formula & space group & case & method & remark & result \\
\hline
Hf4P & #221 & - & HSE06 & - & DOS within ~0.2 eV of E_F 0.622 states/eV per atom; G_VRH 72.19 GPa; Hill-averaged Young's modulus 182.0 GPa; C11 276.4 GPa; C12 52.01 GPa; C44 53.34 GPa \\
ZrRhNiCu & #47 & +4.5% [001] uniaxial strain & WC & - & DOS within ~0.2 eV of E_F 0.203 states/eV per atom; Fermi-surface average of v_F 3.969 10⁵ m/s \\
ZnPtSb & #216 & - & HSE06 & - & DOS within ~0.2 eV of E_F 0.294 states/eV per atom; Fermi-surface average of v_F 10.73 10⁵ m/s \\
Hf5In & #123 & in the unit cell of Nb5In & r2SCAN+SOC & - & DOS within ~0.2 eV of E_F 1.107 states/eV per atom \\
Rb2NaCaF6 & #225 & external pressure of 9 GPa & SCAN+rVV10 & doubtful: a missing or small moment may come from starting with too little spin, or none & DOS within ~0.2 eV of E_F 1.766 states/eV per atom \\
B2 VRu & #221 & +4.5% axial strain along [111] at fixed cross-section & r2SCAN & - & DOS within ~0.2 eV of E_F 1.668 states/eV per atom; Fermi-surface average of v_F 2.928 10⁵ m/s; strain energy 30.69 meV/atom; uniaxial stress (tension positive) 15.24 GPa \\
niobium disulfide (NbS2) & #166 & - & rVV10 & - & DOS within ~0.2 eV of E_F 0.660 states/eV per atom; Fermi-surface average of v_F 4.049 10⁵ m/s \\
TiWGeSi3 & #99 & - & r2SCAN+SOC & - & DOS within ~0.2 eV of E_F 0.309 states/eV per atom \\
ZrZnAg & #129 & - & HSE06 & - & DOS within ~0.2 eV of E_F 0.436 states/eV per atom; G_VRH 38.96 GPa; Hill-averaged Young's modulus 103.0 GPa; C11 138.9 GPa; C12 58.00 GPa; C13 88.77 GPa \\
BaMnSb & #129 & - & r2SCAN & not the ground state & DOS within ~0.2 eV of E_F 0.391 states/eV per atom; spin polarization P close to the Fermi level -82.48 %; G_VRH 19.89 GPa; Hill-averaged Young's modulus 51.05 GPa; C11 82.45 GPa; C12 13.18 GPa \\
B1 gallium antimonide & - & - & LDA & - & DOS within ~0.2 eV of E_F 0.543 states/eV per atom; Fermi-surface average of v_F 11.84 10⁵ m/s; relative energy vs. the sphalerite-type polymorph 156.8 meV/atom \\
Ti3Pt2PdGa2Al & #38 & - & r2SCAN+rVV10+SOC & doubtful: the average over energy may be far from the value at the Fermi level itself, and can even change the other way & DOS within ~0.2 eV of E_F 0.571 states/eV per atom \\
BaCaIrAgN & #74 & ε_biax = -1% in the (001) plane & r2SCAN & - & DOS within ~0.2 eV of E_F 0.408 states/eV per atom; strain energy 2.853 meV/atom; ⟨σ_∥⟩ (tension positive) -2.091 GPa \\
HfFe5 & #216 & +2.4% [110] uniaxial strain & OFR2 & - & DOS within ~0.2 eV of E_F 0.579 states/eV per atom; spin polarization P close to the Fermi level -16.15 %; maximum site-projected spin moment 2.952 Bohr magnetons \\
InGa4P2Sb3 & #160 & - & PBEsol & - & DOS within ~0.2 eV of E_F 0.034 states/eV per atom \\
Pt2Rh3Al5 & P4/mmm & - & HSE06 & - & DOS within ~0.2 eV of E_F 0.334 states/eV per atom \\